First-principles data

crystal	symmetry	functional	remark	result
Fe₅B₂	Cmmm	DFT (r2SCAN)	-	highest phonon frequency 856 cm-1; mean phonon frequency 343 cm-1; Debye temperature of the mean phonon frequency 658 K; widest phonon gap 139 cm-1; zero point energy 63.8 meV/atom; isochoric specific heat at 298 K 0.456 J/(g K)
BiYF₆	Fm3̄m	DFT (r2SCAN)	-	highest phonon frequency 572 cm-1; mean phonon frequency 195 cm-1; Debye temperature of the mean phonon frequency 374 K; widest phonon gap 87 cm-1; zero point energy 36.3 meV/atom; isochoric specific heat at 298 K 0.437 J/(g K)
Ga₂Te₂S	Cc	r2SCAN+rVV10	-	highest phonon frequency 353 cm-1; highest longitudinal phonon frequency at gamma 353 cm-1; mean phonon frequency 157 cm-1; Debye temperature of the mean phonon frequency 301 K; widest phonon gap 30 cm-1; zero point energy 29.1 meV/atom
rock salt yttrium monoarsenide	Fm3̄m	DFT (r2SCAN)	-	highest phonon frequency 216 cm-1; mean phonon frequency 152 cm-1; Debye temperature of the mean phonon frequency 292 K; widest phonon gap 0 cm-1; zero point energy 28.3 meV/atom; isochoric specific heat at 298 K 0.290 J/(g K)
Lu₄Sr₃O₉	R3	DFT (r2SCAN)	-	highest phonon frequency 676 cm-1; highest longitudinal phonon frequency at gamma 676 cm-1; mean phonon frequency 273 cm-1; Debye temperature of the mean phonon frequency 525 K; widest phonon gap 23 cm-1; zero point energy 50.9 meV/atom
AgPt2F11	I4/mcm	DFT (r2SCAN)	has imaginary modes; may be too low, without LO-TO splitting	highest phonon frequency 685 cm-1
tetragonal sodium tetrathiophosphate	-	DFT (r2SCAN)	-	highest phonon frequency 562 cm-1; highest longitudinal phonon frequency at gamma 562 cm-1; mean phonon frequency 217 cm-1; Debye temperature of the mean phonon frequency 416 K; widest phonon gap 115 cm-1; zero point energy 40.4 meV/atom
double perovskite strontium magnesium molybdenum oxide	I4/m	DFT (r2SCAN)	-	highest phonon frequency 824 cm-1; mean phonon frequency 334 cm-1; Debye temperature of the mean phonon frequency 640 K; widest phonon gap 72 cm-1; zero point energy 62.0 meV/atom; isochoric specific heat at 298 K 0.501 J/(g K)
AuCs₂H₅	I4mm	DFT (r2SCAN)	-	highest phonon frequency 2076 cm-1; mean phonon frequency 639 cm-1; Debye temperature of the mean phonon frequency 1225 K; widest phonon gap 693 cm-1; zero point energy 118.7 meV/atom; isochoric specific heat at 298 K 0.253 J/(g K)
ZnLa₂Se₄	Fd3̄m	r2SCAN+rVV10	-	highest phonon frequency 216 cm-1; highest longitudinal phonon frequency at gamma 216 cm-1; mean phonon frequency 117 cm-1; Debye temperature of the mean phonon frequency 225 K; widest phonon gap 0 cm-1; zero point energy 21.8 meV/atom
lithium scandium tetrafluoride	I4₁/a	DFT (r2SCAN)	-	highest phonon frequency 649 cm-1; highest longitudinal phonon frequency at gamma 649 cm-1; mean phonon frequency 322 cm-1; Debye temperature of the mean phonon frequency 618 K; widest phonon gap 0 cm-1; zero point energy 59.9 meV/atom
BaCu₂As₂O₈	P2₁/c	DFT (r2SCAN)	-	highest phonon frequency 876 cm-1; highest longitudinal phonon frequency at gamma 867 cm-1; mean phonon frequency 366 cm-1; Debye temperature of the mean phonon frequency 701 K; widest phonon gap 200 cm-1; zero point energy 68.0 meV/atom
Bi₂MgCaBa	Cmc2₁	r2SCAN+rVV10	-	highest phonon frequency 264 cm-1; highest longitudinal phonon frequency at gamma 249 cm-1; mean phonon frequency 115 cm-1; Debye temperature of the mean phonon frequency 221 K; widest phonon gap 14 cm-1; zero point energy 21.4 meV/atom
ErSeO₃Cl	Pnma	DFT (r2SCAN)	-	highest phonon frequency 912 cm-1; highest longitudinal phonon frequency at gamma 912 cm-1; mean phonon frequency 308 cm-1; Debye temperature of the mean phonon frequency 591 K; widest phonon gap 96 cm-1; zero point energy 57.2 meV/atom
C₇H₆CuN₄	Cmcm	r2SCAN+rVV10	-	highest phonon frequency 3229 cm-1; mean phonon frequency 1062 cm-1; Debye temperature of the mean phonon frequency 2038 K; widest phonon gap 1388 cm-1; zero point energy 197.6 meV/atom; isochoric specific heat at 298 K 0.807 J/(g K)
V3Co	Pm-3n	DFT (r2SCAN)	-	highest phonon frequency 378 cm-1; mean phonon frequency 234 cm-1; Debye temperature of the mean phonon frequency 449 K; widest phonon gap 0 cm-1; zero point energy 43.6 meV/atom; isochoric specific heat at 298 K 0.422 J/(g K)
half-Heusler TiPtSn	F-43m	DFT (r2SCAN)	-	highest phonon frequency 270 cm-1; highest longitudinal phonon frequency at gamma 239 cm-1; mean phonon frequency 169 cm-1; Debye temperature of the mean phonon frequency 325 K; widest phonon gap 25 cm-1; zero point energy 31.5 meV/atom
ZrNi2Si2	I4/mmm	DFT (r2SCAN)	-	highest phonon frequency 491 cm-1; mean phonon frequency 254 cm-1; Debye temperature of the mean phonon frequency 488 K; widest phonon gap 83 cm-1; zero point energy 47.3 meV/atom; isochoric specific heat at 298 K 0.409 J/(g K)
WCa₂Na₃O₆	C2/m	r2SCAN+U	-	highest phonon frequency 708 cm-1; mean phonon frequency 311 cm-1; Debye temperature of the mean phonon frequency 597 K; widest phonon gap 16 cm-1; zero point energy 57.9 meV/atom; isochoric specific heat at 298 K 0.569 J/(g K)
H3B3O6	Pnma	r2SCAN+rVV10	has imaginary modes	highest phonon frequency 3501 cm-1; highest longitudinal phonon frequency at gamma 3501 cm-1
Sn₃MgCa₂Te₆	C2/m	r2SCAN+rVV10	-	highest phonon frequency 225 cm-1; highest longitudinal phonon frequency at gamma 225 cm-1; mean phonon frequency 99 cm-1; Debye temperature of the mean phonon frequency 191 K; widest phonon gap 0 cm-1; zero point energy 18.5 meV/atom
GaScCaS₄	Imma	DFT (r2SCAN)	-	highest phonon frequency 409 cm-1; highest longitudinal phonon frequency at gamma 409 cm-1; mean phonon frequency 216 cm-1; Debye temperature of the mean phonon frequency 415 K; widest phonon gap 0 cm-1; zero point energy 40.2 meV/atom
SrFe₂Se₄O₁₂	P2/m	r2SCAN+U	-	highest phonon frequency 887 cm-1; mean phonon frequency 354 cm-1; Debye temperature of the mean phonon frequency 679 K; widest phonon gap 61 cm-1; zero point energy 65.8 meV/atom; isochoric specific heat at 298 K 0.513 J/(g K)
Ga₂BaSe₄	I422	r2SCAN+rVV10	-	highest phonon frequency 290 cm-1; mean phonon frequency 143 cm-1; Debye temperature of the mean phonon frequency 274 K; widest phonon gap 21 cm-1; zero point energy 26.5 meV/atom; isochoric specific heat at 298 K 0.280 J/(g K)